Formula, Space group, Case, Functional, Remark, Result
monoclinic hafnium dioxide, -, "palladium atom occupying a hafnium lattice site (Pd_{Hf}), q = -1, S = 1/2, approximately C1 symmetry", DD-PBE0 on HSE06 geometries, -, N↑ − N↓ summed over all Hf atoms 0.02 electrons; N↑ − N↓ summed over all O atoms 0.32 electrons; N↑ − N↓ summed over all Pd atoms 0.66 electrons
HfZrO4 (HZO), Pc, "tantalum atom occupying a hafnium lattice site (Ta_{Hf}), polar orthorhombic, layer-by-layer Hf/Zr ordering on (001), defect charge -2, total spin 1/2, defect point group ≈ C1", DFT-HSE06, this charge is never the stable one, N↑ − N↓ summed over all Hf atoms 0.09 electrons; N↑ − N↓ summed over all O atoms 0.25 electrons; N↑ − N↓ summed over all Ta atoms 0.62 electrons; N↑ − N↓ summed over all Zr atoms 0.04 electrons